Computed values

Compound  Space group  Method  Result
Si: the Si(001) surface with 1 B and 3 Ge added, and 1 Si removed, structure e29851  -  DFT-r2SCAN  E_rel (start = 0) -1.12 eV
rhombohedral Li3Sr4PdP2  R3m, no. 160  DFT-r2SCAN  ΔEf -0.79 eV/atom
ThNiSbN  P4/nmm  DFT-r2SCAN  theoretical bandgap 0.00 eV
monoclinic BiHg2F7  Cc, no. 9  DFT-r2SCAN  ΔEf -1.98 eV/atom
orthorhombic lithium metathiogermanate  Cmc21, no. 36  r²SCAN+rVV10  net spin moment 0.00 Bohr magnetons per atom
ordered fcc (L1_2) Al3Sc at a degree of Sc richness of 0.56  -  DFT-PBE  work function (mean) 4.06 eV; mean surface stress τ 1.31 N/m
I-copper tungsten sulfide  -  DFT-r2SCAN  ΔEf -0.55 eV/atom
CsRh2Ge2  I4/mmm  DFT-r2SCAN  net spin moment 0.00 Bohr magnetons per atom
WC on 1.8 nm HfO2 and 0.5 nm SiO2, cap plane with 2 Y  -  VASP (PBE)  Vth 0.941 V; log₁₀ of the leakage current density through the gate stack -9.03 A/cm²; channel sheet density Ns 0.000114 10¹²/cm²; effective WF 5.14 eV
monoclinic BaSbS3  P21/c, no. 14  r²SCAN+rVV10  ρ 4.11 g/cm3; cohesion energy 4.00 eV/atom
orthorhombic AcSi2P2N7 (010) surface  Pmn21, no. 31  DFT-r2SCAN  surface formation energy 1.75 J/m^2
tetragonal ReGaSi (001) surface  P4/nmm, no. 129  learned potential, on a structure that it relaxed and DFT didn't  C adsorption energy from a machine-learned potential (geometry optimized with that potential, not DFT) 2.54 eV; O adsorption energy from a machine-learned potential (geometry optimized with that potential, not DFT) 0.17 eV; adsorption energy of C relative to that of O from a machine-learned potential, on a structure relaxed with that potential rather than DFT 2.37 eV